Computed values

Q: What does rev-vdW-DF2 give for the band of the N-Hf stretch of Hf bonded to three Cl and N (mixed with the Ti-N stretch of N bonded to Hf and five Ti; one mode per cell) at the reacting site after the step HfCl4 → HfCl3* + Cl* on TiN(100) (bare) (1.2 nm² cell) (remark: the product may have lower forms)?
A: The mean length of the bonds involved in the stretch is 2.041 Å.

Q: What does rev-vdW-DF2 give for the band of the O-H stretch of hydrogen-bonded OH bonded to two Al (the lower in wavenumber of 2 such; one mode per cell) at the reacting site after the step O-H* + (O)2MoF4* → (O)3MoF3* + HF (earlier: MoF6 binds at O-H and loses F as HF, then the grafted group loses F as HF to another O-H) on hydroxylated α-Al2O3(0001), with 15.3 bridging OH per nm² (1.4 nm² cell) (remark: the product may have lower forms)?
A: The mean length of the bonds involved in the stretch is 0.984 Å.

Q: What does GGA-PBEsol give for the band of the antisymmetric Si-O stretch of O bonded to two Si (one mode per cell) at the reacting site after the step O-H* + SiH3(NiPr2) → O-SiH3* + HNiPr2 on amorphous SiO2 surface model (OH coverage = 4.1 nm⁻²) (1.5 nm² cell) (remark: one small patch, and a learned potential made the glass; the product may have lower forms)?
A: The mean length of the bonds involved in the stretch is 1.629 Å.

Q: What does rev-vdW-DF2 give for the band of the C-O stretch of O bonded to C and Ru (one mode per cell) at the reacting site after the step CoCp(CO)2 → Co(C5H5)(CO)* + CO* on Ru(0001) with no preadsorbed species (1.0 nm² cell) (remark: the product may have lower forms)?
A: The mean length of the bonds involved in the stretch is 1.247 Å.

Q: What does GGA-PBEsol give for the band of the Si-N stretch of NH2 bonded to Si (2 modes per cell) at the reacting site before the step N-H* + SiH3(NiPr2) → N-SiH3* + HNiPr2 on β-Si3N4(0001) with NH2 and NH coverages of 6.0 and 6.0 nm⁻² (1.5 nm² cell)?
A: The mean length of the bonds involved in the stretch is 1.732 Å.

Task: estimate the rev-vdW-DF2 result for the band of the antisymmetric N-H stretch of weakly hydrogen-bonded NH2 bonded to two Hf (2 modes per cell) at the reacting site after the step N-H* + HfCl4 → N-HfCl3* + HCl on aminated monoclinic HfO2(001), with 3.8 bridging NH2 and 3.8 bridging OH per nm² (1.1 nm² cell) (remark: the product may have lower forms).
Answer: mean length of the bonds involved in the stretch 1.026 Å

Q: What does r²SCAN+rVV10 give for the band of the Si-Ge stretch of GeH3 bonded to Si (mixed with the motion of the slab's own bonds; 2 modes per cell) at the reacting site after the step Ge2H6(g) → GeH3* + GeH3* (at an adatom and the nearest rest atom (bare Si and bare Si)) on adsorbate-free Si(111)-2×2 surface with adatoms (1.5 nm² cell) (remark: the product may have lower forms)?
A: The mean length of the bonds involved in the stretch is 2.383 Å and the longitudinal Cartesian force constant between the bonded atoms is 8.3 eV/Å².

Q: What does rev-vdW-DF2 give for the band of the C-H stretch of CH bonded to two C and two Mo (the higher in wavenumber of 2 such; one mode per cell) at the reacting site after the step C5H5* → C5H4* + H* (earlier: Cp is adsorbed alone) on Mo(110) with no preadsorbed species (1.1 nm² cell) (remark: the product may have lower forms)?
A: The mean length of the bonds involved in the stretch is 1.116 Å.

Q: What does rev-vdW-DF2 give for the band of the antisymmetric Mo-Cl stretch of Cl bonded to Ir and Mo (one mode per cell) at the reacting site after the step MoOCl4 → MoOCl3* + Cl* on bare Ir(111) (1.0 nm² cell) (remark: the product may have lower forms)?
A: The mean length of the bonds involved in the stretch is 2.395 Å.

Task: estimate the rev-vdW-DF2 result for the band of the Mo-O stretch of O bonded to Mo and two W (mixed with the symmetric W-O stretch of O bonded to Mo and two W; one mode per cell) at the reacting site before the step MoO2Cl* → MoO2* + Cl* (earlier: MoO2Cl2 dissociates at its bond to Cl) on bare W(110) (1.1 nm² cell) (remark: other bonds also changed, which the equation doesn't show).
Answer: mean length of the bonds involved in the stretch 1.961 Å

Task: estimate the GGA-PBEsol result for the band of the Ge-N stretch of N bonded to two C and Ge (mixed with the symmetric N-C stretch of CH3 bonded to N; one mode per cell) at the reacting site after the step Ge-H* + SiMe3(NMe2) → Ge-NMe2* + SiHMe3 on Ge(100)-(2×1), with one H on each dimer atom (1.3 nm² cell) (remark: the product may have lower forms).
Answer: mean length of the bonds involved in the stretch 1.858 Å

Q: What does r²SCAN+rVV10 give for the band of the antisymmetric Hf-O stretch of O bonded to Hf and three Zn (mixed with the Zn-O stretch of O bonded to Hf and three Zn; one mode per cell) at the reacting site after the step HfCl4 → HfCl3* + Cl* on bare wurtzite ZnO(10-10) (1.3 nm² cell) (remark: the product may have lower forms)?
A: The mean length of the bonds involved in the stretch is 2.017 Å and the longitudinal Cartesian force constant between the bonded atoms is 11.4 eV/Å².

Q: What does rev-vdW-DF2 give for the band of the Rh-F stretch of F bonded to Mo and Rh (mixed with the skeletal bend at Mo bonded to five F and three Rh; 2 modes per cell) at the reacting site after the step MoF6 → MoF5* + F* on Rh(111) with no preadsorbed species (1.0 nm² cell) (remark: the product may have lower forms)?
A: The mean length of the bonds involved in the stretch is 2.221 Å.

Q: What does r²SCAN+rVV10 give for the band of the O-H stretch of OH bonded to Ga (one mode per cell) at the reacting site before the step O-H* + O-Si(SiCl3)Cl2* → (O)2Si(SiCl3)Cl* + HCl (earlier: Si2Cl6 binds at O-H and loses Cl as HCl; SiCl3 = trichlorosilyl) on amorphous InGaZnO4 surface model (OH coverage = 6.9 nm⁻²) (1.2 nm² cell) (remark: one small patch, and a learned potential made the glass)?
A: The mean length of the bonds involved in the stretch is 0.963 Å and the longitudinal Cartesian force constant between the bonded atoms is 49.6 eV/Å².

Task: estimate the r²SCAN+rVV10 result for the band of the Al-N stretch of NH2 bonded to Al and Hf (one mode per cell) at the reacting site before the step N-H* + N-Hf(NH2)3* → (N)2Hf(NH2)2* + NH3 (earlier: HfCl4 binds at N-H and loses Cl as HCl, then NH3 replaces the grafted group's Cl with NH2, releasing HCl (three times)) on AlN(10-10) with all Al on-top sites singly occupied by NH2 and all N on-top sites by H (0.9 nm² cell).
Answer: mean length of the bonds involved in the stretch 1.874 Å, longitudinal Cartesian force constant between the bonded atoms 11.8 eV/Å² and share of the assigned vibration in the band 61 %